DFT results

With DFT (PBEsol), we obtain for the (010) face of monoclinic LiYO2 (9.1 Å thick layer) an electron affinity (EA) of 1.60 eV.
Calculations on the (11-20) surface of Si2GeSn (R3m) (8.1 Å film, hydrogen-capped) with DFT-LDA yield an electron affinity (EA) of 3.53 eV.
With HSE06@PBE, we obtain for a sheet of InGaS2 (remark: doubtful) an electron affinity (EA) of 4.14 eV.
Calculations on the (10-10) face of 4H-SiC (8.0-Å-thick slab passivated with hydrogen) with HSE06@PBE yield an electron affinity (EA) of 1.86 eV.
With HSE06@PBE, we obtain for a free-standing 2D crystal of PbBr2 (#64) (2 ML) an electron affinity (EA) of 4.01 eV.
Calculations on the (11-20) surface of GaAl2AsSb2 (P3m1) (8.6 Å film) with DFT (PBEsol) yield an electron affinity (EA) of 4.12 eV.
With r2SCAN+rVV10, we obtain for a free-standing 2D crystal of HfSn4S10 (#12) (1L nanosheet) (remark: doubtful: the k-mesh, or the interpolation on it, may be too coarse) an electron affinity (EA) of 5.59 eV.
Calculations on the (110) face of zinc-blende BAs (8.5 Å thick layer) with r2SCAN meta-GGA yield an electron affinity (EA) of 4.71 eV.
Calculations on a free-standing 2D crystal of Bi3SbTe6 (#8) (1L nanosheet) with r2SCAN+D3(BJ)-ATM yield an electron affinity (EA) of 4.17 eV.
Calculations on a free-standing 2D crystal of Li3AlGa2S6 (#5) (2 ML) with HSE06@PBE yield an electron affinity (EA) of 4.19 eV.
Calculations on a free-standing 2D crystal of ordered Sn0.5Ge0.5Sb2Te4 (#10) (1L nanosheet) with HSE06@PBE yield an electron affinity (EA) of 3.98 eV.
Calculations on the (010) face of gamma-Y2Si2O7 (#14) (10.8 Å thick layer) with r2SCAN meta-GGA yield an electron affinity (EA) of 1.92 eV.
Calculations on the (11-20) face of ordered In0.2Ga0.4Al0.4Sb (#160) (4.4 Å thick layer) with DFT-LDA yield an electron affinity (EA) of 3.94 eV.
With DFT (PBEsol), we obtain for the (001) face of zabuyelite (Li2CO3) (8.4 Å thick layer) an electron affinity (EA) of 0.98 eV.
With revTPSS, we obtain for the (001) surface of HfZrO4 (P21/c) (10.7 Å film) an electron affinity (EA) of 2.75 eV.
With vdW-DF, we obtain for the (010) face of ordered Ga0.5Al1.5S3 (#8) (7.2 Å thick layer) an electron affinity (EA) of 4.29 eV.
With PBE+D3(BJ), we obtain for a (110) film of GaSb (about 11 Å thick, with Bi for the outermost Sb) an electron affinity (EA) of 3.79 eV.
With HSE06@PBE, we obtain for the (11-20) surface of CdZnSe2 (P3m1) (10.3 Å film) an electron affinity (EA) of 3.92 eV.
With DFT (PBE), we obtain for the (110) face of CuBS2 (#122) (5.3 Å thick layer) an electron affinity (EA) of 4.39 eV.
With DFT (PBE), we obtain for the (11-20) face of CrCdSTe (#156) (3.8 Å thick layer) an electron affinity (EA) of 4.22 eV.
With r2SCAN+D3(BJ), we obtain for a free-standing 2D crystal of ordered GaSe0.5S0.5 (#164) (2 ML) an electron affinity (EA) of 3.66 eV.
Calculations on the (11-20) face of Pb3SSeTe (#156) (6.4 Å thick layer) with DFT-LDA yield an electron affinity (EA) of 4.30 eV.
With PBE+D3(BJ), we obtain for a free-standing 2D crystal of WSSe (#164) (2 ML) an electron affinity (EA) of 3.41 eV.
With PW91, we obtain for the (110) surface of SnGe (F-43m) (6.6 Å film, hydrogen-capped) an electron affinity (EA) of 3.88 eV.
With DFT (PBE), we obtain for the (11-20) face of ZnSiN2 (#156) (6.1 Å thick layer) an electron affinity (EA) of 4.03 eV.
With DFT (PBEsol), we obtain for a free-standing 2D crystal of HfSSe (#10) (2 ML) an electron affinity (EA) of 5.31 eV.
Calculations on the (110) surface of BC2N (P2221) (5.1 Å film) with HSE06@PBE yield an electron affinity (EA) of 3.83 eV.
Calculations on the (001) surface of SnGeO4 (P2/c) (10.1 Å film) with PBE+D3(BJ) yield an electron affinity (EA) of 6.64 eV.
Calculations on the (11-20) face of ordered Sn0.25Si0.25Ge0.5 (#160) (4.1-Å-thick slab passivated with hydrogen) with DFT (PBEsol) yield an electron affinity (EA) of 3.12 eV.
With DFT (PBE), we obtain for the (11-20) face of CaZn2Sb2 (#164) (6.6 Å thick layer) an electron affinity (EA) of 3.65 eV.
With PBE+D3(BJ), we obtain for a free-standing 2D crystal of ordered Hf0.5Zr0.5S2 (#12) (3 ML) an electron affinity (EA) of 5.34 eV.
Calculations on the (001) surface of TiO2-II (Pbcn) (9.8 Å film) with DFT (PBEsol) yield an electron affinity (EA) of 4.44 eV. As measured, TiO2 (rutile, P42/mnm) has an electron affinity of 3.9 eV (approximate).